First-principles data

With PBEsol, we obtain for the (010) facet of ordered In$_{0.5}$Ga$_{0.25}$Al$_{0.25}$P (#8) (4.0 Å film) a surface energy of 0.6 J/m².

Calculations on the (010) surface of NiCu5 (Cmmm) (10.6 Å film) with PBEsol yield a mean distance to the nearest neighbour of 2.470 Å, a distance between the film's outermost nuclei of 8.751 Å and a shortest distance between two atoms of 2.450 Å.

With PBEsol, we obtain for the (110) facet of MgIn (#123) (9.1 Å film) (remark: doubtful: the k-mesh, or the interpolation on it, may be too coarse) a density of states within about 0.2 eV of the Fermi level of 0.529 states/eV per atom.

Calculations on the (110) facet of LaSO (#64) (8.1 Å film) with SevenNet-0 (machine-learned potential) yield a surface energy of 0.7 J/m².